First-principles data

formula; symmetry; case; method; remark; result
gaseous methylsilane (SiH3Me); -; Si atom (bonded to 3 H and C), isolated molecule; r²SCAN on r²SCAN+rVV10 geometries; -; "ground-state partial charge on Si from Bader analysis 2.65 e; Bader charge on Si in the core-hole state, including the charge of the hole 1.74 e"
unpassivated silicon (100) in the p(2×2) tilted-dimer structure; -; "surface Si atom (bonded to 3 Si, and to Ti of the adsorbate; 0.1 Å below the adsorbate-free surface's top heavy atom; one of 2 alike) beside reacted TiBr4 (split into Br3Ti (on Si) and Br (on Si)), coverage 0.85 per nm²"; r²SCAN on r²SCAN+rVV10 geometries; other products may be lower; "ground-state partial charge on Si from Bader analysis -0.12 e; Bader charge on Si in the core-hole state, including the charge of the hole -1.21 e; initial-state Si 2p3/2 CLS range over like atoms (max − min) 0.16 eV"
bare α-Al2O3(0001); -; Si atom (bonded to 3 O of the surface) of reacted SiH2 (split into Si (on O) and 2 × H (on Al)), coverage 0.73 per nm²; r²SCAN on r²SCAN+rVV10 geometries; other products may be lower; "ground-state partial charge on Si from Bader analysis 1.67 e; Bader charge on Si in the core-hole state, including the charge of the hole 1.94 e; adsorbate's uptake of Bader electrons in response to core ionisation (overstates the charge transfer) 0.73"
α-quartz SiO2; P3221; F substituting for O, charge +1; DFT-r2SCAN; -; "net atomic charge from Bader analysis for one Si atom 1.7 Å from the center of the defect 3.23 e; net atomic charge from Bader analysis for one Si atom 1.8 Å from the center of the defect 3.23 e; average net Bader charge of 6 oxygen atoms at a distance of 2.6 Å from the defect centre -1.60 e; net atomic charge from Bader analysis for one O atom 3.4 Å from the center of the defect -1.61 e; average net Bader charge of 4 oxygen atoms at a distance of 3.5 Å from the defect centre -1.62 e; net atomic charge from Bader analysis for one Si atom 3.6 Å from the center of the defect 3.24 e"
pristine NiSi(010) in the Pnma setting with b as the smallest lattice parameter; -; "surface Si atom (bonded to 4 Ni and Si, and to Zn of the adsorbate; 0.2 Å above the adsorbate-free surface's top heavy atom; one of 2 alike) beside reacted ZnMe2 (split into CH3Zn (on Ni and Si) and CH3 (on Si)), coverage 0.89 per nm²"; r²SCAN on r²SCAN+rVV10 geometries; "the thin slab distorts; the surface is metastable, as it has a lower form; other products may be lower"; "ground-state partial charge on Si from Bader analysis 0.12 e; Bader charge on Si in the core-hole state, including the charge of the hole -0.60 e; initial-state Si 2p3/2 CLS range over like atoms (max − min) 0.06 eV"
clean C54-TiSi2(001) slab; -; "Si atom (in H7NSi3; bonded to 3 H and N, and to Ti of the surface) of reacted trisilylamine (split into H8NSi3 (on Si and Ti) and H (on Si and Ti)), coverage 0.64 per nm²"; r²SCAN on r²SCAN+rVV10 geometries; "the thin slab distorts; the surface is metastable, as it has a lower form; other products may be lower"; "ground-state partial charge on Si from Bader analysis 2.68 e; Bader charge on Si in the core-hole state, including the charge of the hole 1.83 e; adsorbate's uptake of Bader electrons in response to core ionisation (overstates the charge transfer) 0.72"
amorphous Si3N4 slab terminated by NH2 (4.3 nm⁻²) and NH (4.3 nm⁻²); -; "surface Si atom (bonded to 5 N, and to F of the adsorbate; 3.0 Å below the adsorbate-free surface's top heavy atom) beside reacted NF3 (split into N2 (with N from the slab, with no bond to the surface), 2 × F (on Si) and HF (with H from the slab, with no bond to the surface)), coverage 0.86 per nm²"; r²SCAN on r²SCAN+rVV10 geometries; "one small patch, and a learned potential made the glass; the surface is metastable, as it has a lower form; other products may be lower"; "ground-state partial charge on Si from Bader analysis 3.14 e; Bader charge on Si in the core-hole state, including the charge of the hole 3.02 e"
AlN; P63mc; N-site Si at the (11-20) prism-plane stacking fault, with a shift of 1/2[1-101], charge -1; DFT-r2SCAN; -; "QTAIM charge of Si in the site adjacent to the fault plane -2.82 e; nearest-neighbour distance of Si at the site closest to the fault plane 2.206 Å; QTAIM charge of Si at a site remote from the fault -2.84 e; nearest-neighbor distance of Si far from the fault 2.196 Å"
4H-SiC; P63mc; F on C's site next to P on C's site, 4H polytype, charge +2, on the C site with 4 Si at 1.89 Å; DFT-r2SCAN; -; "net atomic charge from Bader analysis for one Si atom 4.2 Å from the center of the defect 2.75 e; net atomic charge from Bader analysis for one C atom 4.4 Å from the center of the defect -2.66 e"
bare Si0.5Ge0.5(100), with buckled dimers (p(2×2)); -; "surface Si atom (bonded to Si and 2 Ge, and to C of the adsorbate; 0.5 Å below the adsorbate-free surface's top heavy atom) beside reacted AlMe3 (split into C2H6Al (on Ge and Si) and CH3 (on Si)), coverage 0.82 per nm²"; r²SCAN on r²SCAN+rVV10 geometries; "one random arrangement of the alloy; other products may be lower"; "ground-state partial charge on Si from Bader analysis 0.49 e; Bader charge on Si in the core-hole state, including the charge of the hole -0.37 e"
zircon-type ZrSiO4; -; Si vacancy defect, charge -4, atom: Si with 4 O at 1.62 to 1.63 Å, 3.6 Å from the defect; DFT-r2SCAN; -; "ground-state q_Bader(Si) 3.19 e; shift in the QTAIM atomic charge of Si from its value in the defect-free crystal 0.00 e"
Si2N2O; Cmc21; C on N's site next to a vacancy of O, charge +1, atom: Si with 1 C at 1.67 Å and 2 N at 1.68 Å, 1.7 Å from the defect; DFT-r2SCAN; -; "ground-state q_Bader(Si) 2.79 e; shift in the QTAIM atomic charge of Si from its value in the defect-free crystal -0.34 e"
TaN; P-6m2; Si substituting for Ta; DFT-r2SCAN; -; "Si Bader charge 1.27 e; μ(Si) 0.0 μB; relaxation volume ΔV_rel -1.2 Å3; minimum Si-N distance 2.03 Å; minimum Si-Ta distance 2.60 Å"
Os; P63/mmc; vacancy-mediated migration of Si, on Os's site, paired with a vacancy of Os; DFT-r2SCAN; -; "net atomic charge of Si from Bader analysis, lowest-energy state 0.57 e; local magnetic moment on Si in the most stable configuration 0.0 μB; relaxation volume in the lowest-energy state -5.2 Å3; nearest silicon-osmium separation in the lowest-energy state 2.63 Å"
hafnon (HfSiO4); -; defect pair of an O vacancy defect and F substituting for O, charge +1; DFT-r2SCAN; -; "net atomic charge from Bader analysis for one Si atom 0.9 Å from the center of the defect 1.84 e; net atomic charge from Bader analysis for one O atom 2.1 Å from the center of the defect -1.50 e; net atomic charge from Bader analysis for one O atom 2.2 Å from the center of the defect -1.48 e; net atomic charge from Bader analysis for one O atom 2.7 Å from the center of the defect -1.49 e; net atomic charge from Bader analysis for one O atom 2.8 Å from the center of the defect -1.48 e; net atomic charge from Bader analysis for one O atom 2.9 Å from the center of the defect -1.49 e"
pristine Rh(111); -; Si atom (bonded to O and 3 C) of intact adsorbed SiMe3(OMe), coverage 1.01 per nm²; r²SCAN on r²SCAN+rVV10 geometries; -; ground-state partial charge on Si from Bader analysis 2.89 e